Simulation summary

hexagonal diamond silicon by TASK → calculated band gap 0.88 eV; vs expt.: optical gap = 1.2 eV (4H, single crystal)
Hf4 O12 Pb1 Sr3 (Pm), temperature: 300 by Boltzmann equation in PET-MAD, on a structure that the potential relaxed and DFT didn't → share of the lattice thermal conductivity that is tunnelling between modes at 300 K by the Boltzmann equation in a learned potential 31.81 %, share of the heat-carrying phonons' scattering that is by four-phonon collisions at 300 K by the Boltzmann equation in a learned potential 6.3 %, free path beyond which half of the heat is carried at 300 K by the Boltzmann equation in a learned potential 2.6 nm, lattice thermal conductivity along a at 300 K by the Boltzmann equation in a learned potential 2.23 W/(m K), lattice thermal conductivity along b at 300 K by the Boltzmann equation in a learned potential 1.87 W/(m K), lattice thermal conductivity along c at 300 K by the Boltzmann equation in a learned potential 2.30 W/(m K)
L12 lanthanum tristannide(211) slab (Pm$\bar{3}$m) by r²SCAN → surface energy 0.61 J/m2
Be2 Ge1 P4 Si1 (Pc) by r²SCAN → bulk modulus 95 GPa
Al1 Ge1 N1 O2 (Cc) by HSE → calculated band gap 4.79 eV
Bi1 Cs1 Sn1 (Imm2) by r²SCAN → volume 44.0 Å³/atom
Li1 Se2 Zr1 (Fd$\bar{3}$m) by r²SCAN → volume 20.2 Å³/atom
S1 Se9(11$\bar{2}$0) slab (P3$_1$21) by r²SCAN+rVV10 → surface energy 0.21 J/m2
Ba1 Cu4 O4 Sr1 (I$\bar{4}$m2) by r²SCAN+U → formation energy -1.58 eV/atom
Al3 As2 Li1 Si1 (P3m1), temperature: 300, carriers: holes, doping: 19 by r²SCAN → ratio of the best axis's peak power factor with holes at 300 K by AMSET to the worst axis's at that doping 57.7, peak figure of merit with holes at 300 K for an assumed lattice 0.51, holes' deformation potential 3.9 eV, electronic permittivity, as AMSET was given it 9.8, static permittivity, as AMSET was given it 12.3
LiBiGeS4 (P4/nnc) by r²SCAN → electronic permittivity by r2SCAN 7.06
Cs3 Pt1 (Pnma) by r²SCAN → formation energy 0.00 eV/atom
As1 Cs1 Se4 Sr1 (P2$_1$2$_1$2$_1$), temperature: 300 by r²SCAN+rVV10 → lattice thermal conductivity in its best direction at 300 K by the Boltzmann equation in r2SCAN 0.51 W/(m K), mean lattice thermal conductivity with one isotope of each element at 300 K by the Boltzmann equation in r2SCAN 0.38 W/(m K), share of the heat-carrying phonons' scattering that is by four-phonon collisions at 300 K by the Boltzmann equation in r2SCAN 14.9 %, free path beyond which half of the heat is carried at 300 K by the Boltzmann equation in r2SCAN 8.9 nm, lattice thermal conductivity along a at 300 K by the Boltzmann equation in r2SCAN 0.25 W/(m K), lattice thermal conductivity along b at 300 K by the Boltzmann equation in r2SCAN 0.51 W/(m K)
Mg2PtSi (P63/mmc) by HSE06+D3 → calculated band gap 0.00 eV
Ag1 Na2 P1 S4 (I$\bar{4}$) by Meep, on r²SCAN with the gap of HSE06 → wire-grid extinction ratio at 193 nm 36.4 dB, wire-grid transmittance at 193 nm 26 %
cubic Laves phase MgZn$_2$, spin-orbit: if heavy by r²SCAN → resistivity at 300 K of a square wire 8 nm wide in r2SCAN, with any correction for spin-orbit coupling 27.3 μΩ cm